A gallium interstitial defect (Ga_i) in Mn5Si3-type Zr5Si3 was studied in r2SCAN (remark: with one Si atom pushed out of its site), where its ΔV_rel(Ga_i) equals 16.3 Å3.
Within r2SCAN, a gallium interstitial defect (Ga_i) in orthorhombic TaHf2C3 [Pnma] (remark: with one C atom pushed out of its site) is found to have a ΔV_rel(Ga_i) of 21.8 Å3.
Interstitial Ga in BaSrO2 [R-3m] was studied in r2SCAN, where its ΔV_rel(Ga_i) equals 24.9 Å3 and its ΔM_tot of the cell on adding one Ga atom equals 0.00 Bohr magnetons.
Within r2SCAN, a gallium interstitial defect (Ga_i) in MnP-type NiSi (remark: with one Ni atom pushed out of its site) is found to have a ΔV_rel(Ga_i) of 20.4 Å3.